First-principles data

We ran LDA on a neutral tin vacancy in Hf2ZrSn2Se10 [P-1] (30-atom cell) and found that its DOS near EF (about ±0.4 eV) is 0.433 states/eV per atom.